First-principles data

With r2SCAN+rVV10, we obtain for the band of the Si-C stretch of CH3 bonded to Si (one mode per cell) at the reacting site after the step O-H* + HfCl4 → O-HfCl3* + HCl on TMS-functionalized SiO2(101) (α-cristobalite, 2.4 OTMS and 2.4 OH per nm²) (1.6 nm² supercell) (remark: not checked against measurements; one of several forms of this termination; the product may have lower forms; less sure, as it couples to atoms that were held) an absolute IR intensity A per cell (E-field perpendicular to the surface) of 0.1 km/mol.